Simulation summary

Task: estimate the r2SCAN+rVV10 result for Ca2Zn2As2S in R-3m.
Answer: volumetric mass density 4.39 g/cm³, energy relative to competing phases 5 meV atom⁻¹ and E$_{coh}$ 3.71 eV per atom